1. gadolinium nitride (Fm-3m), under 4 GPa pressure: GGA-PBEsol (remark: without LO-TO splitting) highest optical phonon frequency at Γ 182 cm^-1
2. CdPbSeTe (R3m): PET-MAD-S 1.6 (machine-learned potential) (remark: without LO-TO splitting) highest optical phonon frequency at Γ 135 cm^-1
3. Al$_5$GaN$_3$P$_3$ (P3m1): r2SCAN meta-GGA (remark: without LO-TO splitting) highest optical phonon frequency at Γ 769 cm^-1
4. VWN2 (Pmm2): GGA-PBE (remark: without LO-TO splitting) highest optical phonon frequency at Γ 631 cm^-1
5. TiWO$_4$ (I-4m2), (001) plane strained biaxially by +1%: PET-MAD-S 1.6 (machine-learned potential) (remark: without LO-TO splitting) highest optical phonon frequency at Γ 569 cm^-1
6. B1 titanium carbide, -1% [001] uniaxial strain: GGA-PBE (remark: without LO-TO splitting) highest optical phonon frequency at Γ 541 cm^-1
7. GaAlSb$_2$ (P-4m2): GGA-PBE (remark: without LO-TO splitting) highest optical phonon frequency at Γ 315 cm^-1
8. La2Ag4MgIn (P4/mmm): PET-MAD-S 1.6 (machine-learned potential) (remark: without LO-TO splitting) highest optical phonon frequency at Γ 164 cm^-1